Simulation summary

Within HISS, RuAl5 (P-62m) is found to have a bulk modulus of 140 GPa.

Within MACE-MPA-0 (machine-learned potential), Mg2ZnO3 (C2/m) is found to have a formation energy of -2.37 eV per atom.